{"formula": "amorphous InGaZnO₄ quenched at 270 K/ps", "case": "Zn atom (bonded to 4 O and 1 H; to 4 O without the defect; 2.10 Å from the defect) at interstitial H (charge -1; as H on metal; nearest metals In at 1.8 Å, Zn at 2.1 Å, In at 2.8 Å, Ga at 3.1 Å and Zn at 3.3 Å)", "xc": "HSE06 on r²SCAN geometries", "remark": "such values missed their lab check; a learned potential made the glass; usually not the lowest form at this charge; includes a lasting rearrangement of the glass; the sign means little, as η is near 1", "quadrupole coupling C_Q of ⁶⁷Zn [MHz]": -25.6}
{"formula": "aminated monoclinic HfO2(001), with 3.8 bridging NH2 and 3.8 bridging OH per nm²", "case": "band of the antisymmetric Hf-O stretch of OH bonded to two Hf (mixed with the skeletal bend at Hf bonded to N and six O; 4 modes per cell), slab model with a cell area of 1.1 nm²", "xc": "r²SCAN+rVV10", "remark": "such values missed their lab check in r2SCAN+rVV10; less sure, as it couples to atoms that were held", "harmonic wavenumber (intensity-weighted mean) [cm-1]": 523, "harmonic wavenumber with D in place of H [cm-1]": 525}
{"formula": "bare α-quartz SiO2(0001), closed by siloxane bridges", "case": "etch step (*O)4Si + HF(g) + HF(g) → (*O)3SiF + *OH + HF(g) (HF breaking the Si-O back bond, with a second HF as the proton's relay), lateral cell size: 1.44 nm²", "xc": "r²SCAN+rVV10", "length of the new Si-F bond in the product [Å]": 1.57, "length of the new O-H bond in the product [Å]": 0.97}
{"formula": "GaMe3 adsorbed on fluorinated β-Ga2O3(010), with 2.9 terminal F and 8.7 bridging F per nm²", "case": "intact molecule, surface coverage 0.73 nm^-2", "xc": "rev-vdW-DF2//r²SCAN+rVV10", "remark": "not checked against measurements; partly dissociated, with a bond stretched by over 18%; the surface is metastable, as it has a lower form; at best metastable, as a reacted form is lower in r2SCAN+rVV10", "adsorption energy (negative if bound) [eV]": -1.13}
{"formula": "clean Mo(110) surface", "case": "triethylaluminium adsorbed on a full inhibitor layer of aniline (bound by aniline → C6H6N* + ½ H2; 2.6 per nm²), less one molecule per cell,, 1.54 nm² periodic slab model", "xc": "r²SCAN+rVV10", "shortest distance from the molecule's C to the surface's Mo [Å]": 2.58, "shortest distance from the molecule's Al to the surface's Mo [Å]": 2.80, "height of the precursor's Al above the undisturbed layer's top heavy atom [Å]": -0.1, "net Bader charge of the adsorbed molecule [e]": -0.34}
{"formula": "hexagonal RuScSi", "case": "r2SCAN-optimized geometry", "xc": "LAK", "product ρλ of resistivity and mean free path (constant mean free path, along a) [×10⁻¹⁶ Ω m²]": 267, "product ρλ of resistivity and mean free path (constant mean free path, along c) [×10⁻¹⁶ Ω m²]": 13.9, "product ρλ of resistivity and mean free path (constant mean free path, from the conductivity's mean over directions) [×10⁻¹⁶ Ω m²]": 37.8}
{"formula": "bare Ru(0001) surface", "case": "ordered monolayer of the thiol C12H10S (R-SH → RS* + ½ H2, R = biphenyl-4-yl), packing density 4.54 molecules/nm², 2 per supercell", "xc": "BEEF-vdW on rev-vdW-DF2 geometries", "remark": "this kind of calculation missed its lab check; such changes were mostly too negative", "change in work function on coating [eV]": -1.90}